Simulation summary

bare a-Al₂O₃, surface Al atom (bonded to 5 O; 2.4 Å below the adsorbate-free surface's top heavy atom) beside intact adsorbed HfCl4, adsorption density 0.90 nm⁻² by r²SCAN on r²SCAN+rVV10 geometries (remark: one small patch, and a learned potential made the glass; at best metastable, as a reacted form is lower) => Bader atomic charge q(Al) in the electronic ground state 2.51 e, net Bader charge of the core-ionized aluminum atom, core-hole charge included 2.96 e